First-principles data

DD-r2SCAN run on monoclinic HfO₂, Hᵢ-Hᵢ, net spin moment: 0 μB for charge 0, 1 μB for charge -1 (remark: one charge is never the lowest (negative U)) finished: transition level above valence band (0/-1) = 6.04 eV, transition level below conduction band (0/-1) = 0.54 eV